| Crystal | Space group | Case | Functional | Remark | Result |
|---|---|---|---|---|---|
| tetragonal CaPdPtGa2 | I-4m2, tetragonal | - | optB88-vdW | - | DOS near EF (about ±0.2 eV) 0.482 states/eV per atom |
| HfV2C2 | R-3m | - | r²SCAN+rVV10+SOC | - | DOS near EF (about ±0.2 eV) 0.377 states/eV per atom |
| cubic HfTi3CN3 | Pm-3m, cubic | using the HfZr3CN3 cell parameters | LDA | - | DOS near EF (about ±0.2 eV) 0.424 states/eV per atom |
| rhombohedral TiCuAl2 | R3m, rhombohedral | - | r2SCAN | - | DOS near EF (about ±0.2 eV) 0.381 states/eV per atom; intraband plasma frequency ωp (isotropic average) 3.718 eV; in-plane Drude plasma frequency 4.389 eV; unscreened plasma frequency along c 1.716 eV; mean ρ0 × λ over crystal directions 18.91 10⁻¹⁶ Ω m²; (ρλ)_ab 13.79 10⁻¹⁶ Ω m² |
| trigonal Pt2Cd | P-3m1, trigonal | - | r2SCAN | - | DOS near EF (about ±0.2 eV) 0.505 states/eV per atom; ⟨vF⟩ 6.523 10⁵ m/s; intraband plasma frequency ωp (isotropic average) 6.413 eV; in-plane Drude plasma frequency 7.185 eV; unscreened plasma frequency along c 4.484 eV; mean ρ0 × λ over crystal directions 9.014 10⁻¹⁶ Ω m² |
| orthorhombic TaNb2W2Ti | Cmmm, orthorhombic | - | r²SCAN+SOC | - | DOS near EF (about ±0.2 eV) 1.079 states/eV per atom |
| C54-titanium disilicide | - | ε_biax = +1% in the (010) plane | HSE06 | - | DOS near EF (about ±0.2 eV) 0.290 states/eV per atom |
| tetragonal CaRhSiN | P4/nmm, tetragonal | - | HSE06 | - | DOS near EF (about ±0.2 eV) 0.122 states/eV per atom |
| rhombohedral SnGe3 | R3m, rhombohedral | ε_biax = +1.5% in the (0001) plane | HSEsol | - | DOS near EF (about ±0.2 eV) 0.033 states/eV per atom |
| monoclinic Ge2SSeTe2 | Pm, monoclinic | - | LDA+SOC | - | DOS near EF (about ±0.2 eV) 0.098 states/eV per atom |
| Sn3Se4Te2 | P3m1 | - | LDA | - | DOS near EF (about ±0.2 eV) 0.261 states/eV per atom |
| tetragonal TiNbCu | P4/nmm, tetragonal | - | SCAN | - | DOS near EF (about ±0.2 eV) 0.874 states/eV per atom |
| orthorhombic CaAgGa2Si | Imm2, orthorhombic | - | AM05 | - | DOS near EF (about ±0.2 eV) 0.207 states/eV per atom |
| tetragonal Hf2InAl | I-4m2, tetragonal | - | PBEsol | - | DOS near EF (about ±0.2 eV) 0.432 states/eV per atom; ⟨vF⟩ 3.579 10⁵ m/s; arithmetic mean of the Voigt and Reuss shear moduli 48.38 GPa; aggregate Young's modulus Y (VRH) 126.9 GPa; elastic stiffness c11 155.9 GPa; elastic stiffness c12 138.1 GPa |
| rhombohedral In2Ga3N3Sb2 | R3m, rhombohedral | - | HSE06 | doubtful | DOS near EF (about ±0.2 eV) 0.130 states/eV per atom |
| orthorhombic NbMo5 | Cmmm, orthorhombic | using the VMo5 cell parameters | HSE06 | doubtful: the k-mesh, or the interpolation on it, may be too coarse | DOS near EF (about ±0.2 eV) 0.432 states/eV per atom |